First-principles data

- strontium orthovanadate (R3̄m, rhombohedral): HSE06+BSE E_b (lowest direct exciton) 1.956 eV, lowest bright exciton energy 3.664 eV, refractive index n at 589 nm with electron-hole interaction 2.008
- Pt2SSe3 (P21/m), sheet, 1 layer: HSE06+BSE E_b (lowest direct exciton) 0.520 eV, lowest bright exciton energy 1.732 eV
- LiCu₂TaSe₂S₂ (P2, monoclinic): G0W0+BSE E_b (lowest direct exciton) 0.678 eV
- Al2TaNbO8 (P2): HSE06+BSE E_b (lowest direct exciton) 1.050 eV, lowest bright exciton energy 4.333 eV, strong-absorption edge at α = 10 × 10⁴ cm⁻¹ 4.219 eV, reflectivity at 589 nm 13.85 %, 589 nm refractive index 2.185
- LiAuC2 (P-6m2), (11-20) surface, 5.6 Å film: HSE06+BSE E_b (lowest direct exciton) 1.092 eV, lowest bright exciton energy 1.758 eV
- rock-salt strontium sulphide (Fm3̄m, cubic), (110) surface, 4.2 Å thick: HSE06+BSE E_b (lowest direct exciton) 1.395 eV, lowest bright exciton energy 2.169 eV
- titanium(II) chloride (Fmm2, orthorhombic), ultrathin sheet, N = 2 layers: HSE06+BSE E_b (lowest direct exciton) 0.546 eV, lowest bright exciton energy 1.192 eV
- PbCdBr2I2 (C2/m), sheet, 1 layer: HSE06+BSE E_b (lowest direct exciton) 1.327 eV, lowest bright exciton energy 2.952 eV
- WMoSSe₃ (Pmc2₁, orthorhombic), ultrathin sheet, 1L nanosheet: HSE06+BSE E_b (lowest direct exciton) 0.505 eV, lowest bright exciton energy 1.666 eV
- YAgS2 (P3m1), (11-20) surface, 4.0 Å film: HSE06+BSE E_b (lowest direct exciton) 1.335 eV, lowest bright exciton energy 2.142 eV
- BaSrW₂O₈ (I4̄, tetragonal): G0W0+BSE E_b (lowest direct exciton) 1.974 eV, lowest bright exciton energy 5.685 eV, refractive index n at 589 nm with electron-hole interaction 1.862
- KGaH₂ (Cmcm, orthorhombic), (001) surface, 4.5 Å thick: HSE06+BSE E_b (lowest direct exciton) 1.283 eV, lowest bright exciton energy 1.022 eV